Computed values

We ran MACE-MPA-0 (machine-learned potential) on Ge2Pb4SSe4Te (space group Amm2, no. 38) and found that its lowest optical phonon at the zone centre (negative if imaginary) is -125.1 cm⁻¹.